Crystal & Symmetry & Method & Remark & Result \\
\hline
Sr-Rh-Ni-Ga compound SrRhNiGa2 & I-4m2 & PBEsol & - & softest optical mode frequency at q = 0 (negative if unstable) 107.5 cm-1 \\
yttrium hafnium antimonide YHfSb & P4/nmm & PET-OMat-S (machine-learned potential) & - & softest optical mode frequency at q = 0 (negative if unstable) 82.45 cm-1 \\
Fe-Co-Ni compound Fe2CoNi3 & P-3m1 & PBEsol & - & softest optical mode frequency at q = 0 (negative if unstable) 76.20 cm-1 \\
La5Cu4Zn & P4/mmm & PBEsol & - & softest optical mode frequency at q = 0 (negative if unstable) 30.81 cm-1 \\
W-Cr compound WCr2 & P6_3/mmc & PET-OMat-S (machine-learned potential) & - & softest optical mode frequency at q = 0 (negative if unstable) 63.82 cm-1 \\
yttrium niobium oxide YNb2O6 & C2/m & PBEsol & - & softest optical mode frequency at q = 0 (negative if unstable) 77.69 cm-1 \\
magnesium manganese selenide Mg2MnSe3 & Imm2 & PBEsol & not the ground state & softest optical mode frequency at q = 0 (negative if unstable) 59.33 cm-1 \\
V7Ru & I4/mmm & PBEsol & - & softest optical mode frequency at q = 0 (negative if unstable) 161.2 cm-1 \\
AcBr2I & Cmcm & PBEsol & - & softest optical mode frequency at q = 0 (negative if unstable) 40.99 cm-1 \\
Sc-Au compound ScAu5 & C2/m & PET-MAD-S 1.6 (machine-learned potential) & - & softest optical mode frequency at q = 0 (negative if unstable) 57.29 cm-1 \\
Y-Ru-Ni compound Y4RuNi3 & P4/mmm & PET-OMat-S (machine-learned potential) & - & softest optical mode frequency at q = 0 (negative if unstable) 47.31 cm-1 \\
V-Al compound V2Al3 & P4/m & PBEsol & - & softest optical mode frequency at q = 0 (negative if unstable) 162.2 cm-1 \\
Ca-La compound Ca3La2 & R-3m & PBEsol & - & softest optical mode frequency at q = 0 (negative if unstable) 35.24 cm-1 \\
titanium cobalt arsenide TiCoAs & Pnma & SevenNet-l3i5 (machine-learned potential) & - & softest optical mode frequency at q = 0 (negative if unstable) 96.49 cm-1 \\
Ba-Ni-Cu compound Ba2NiCu & R3m & PBEsol & - & softest optical mode frequency at q = 0 (negative if unstable) 48.64 cm-1 \\
Hf3Zn2 & P4/mmm & PBEsol & - & softest optical mode frequency at q = 0 (negative if unstable) 48.74 cm-1 \\
Mg-Zr compound Mg3Zr4 & I4/mmm & EAM (force field) & - & softest optical mode frequency at q = 0 (negative if unstable) 52.67 cm-1 \\
lanthanum palladium arsenide LaPd7As2 & I4/mmm & MACE-MPA-0 (machine-learned potential) & - & softest optical mode frequency at q = 0 (negative if unstable) 49.69 cm-1 \\
Co2PtNi3 & R-3m & PBEsol & - & softest optical mode frequency at q = 0 (negative if unstable) 95.11 cm-1 \\
In2GeTe6 & C2/c & SevenNet-0 (machine-learned potential) & - & softest optical mode frequency at q = 0 (negative if unstable) 10.98 cm-1 \\
CoPTe & P2_1/c & PBEsol & - & softest optical mode frequency at q = 0 (negative if unstable) 96.11 cm-1 \\
hafnium selenide Hf3Se & I-4 & MACE-MPA-0 (machine-learned potential) & - & softest optical mode frequency at q = 0 (negative if unstable) 44.61 cm-1 \\
lithium tantalum oxide LiTaO2 & P6_3/mmc & PBEsol & - & softest optical mode frequency at q = 0 (negative if unstable) 53.45 cm-1; average high-frequency dielectric constant 7.718; orientationally averaged refractive index in the long-wavelength limit 2.778 \\
calcium tungsten oxide Ca2WO5 & C2 & PBEsol & - & softest optical mode frequency at q = 0 (negative if unstable) 152.9 cm-1 \\
yttrium gold aluminum silicide Y3AuAl3Si2 & P-62m & PBEsol & - & softest optical mode frequency at q = 0 (negative if unstable) 81.86 cm-1 \\
hafnium niobium vanadium nitride Hf2NbVN4 & Cm & SevenNet-l3i5 (machine-learned potential) & - & softest optical mode frequency at q = 0 (negative if unstable) 103.5 cm-1 \\
Co-Ag compound Co2Ag & P-3m1 & PBEsol & - & softest optical mode frequency at q = 0 (negative if unstable) 44.01 cm-1 \\
hafnium niobium vanadium carbide HfNb2VC4 & I4/mmm & PBEsol & - & softest optical mode frequency at q = 0 (negative if unstable) 158.6 cm-1 \\
GaIn2SeTe2 & I4mm & PBEsol & - & softest optical mode frequency at q = 0 (negative if unstable) 32.77 cm-1 \\
Re2SSe3 & P-1 & rVV10 & - & softest optical mode frequency at q = 0 (negative if unstable) 113.0 cm-1 \\
thallium lead selenide Tl2Pb2Se3 & C2/m & PBEsol & - & softest optical mode frequency at q = 0 (negative if unstable) 35.75 cm-1 \\
CaY3Zr2N6 & C2/m & PET-OMAD-S (machine-learned potential) & - & softest optical mode frequency at q = 0 (negative if unstable) 129.6 cm-1 \\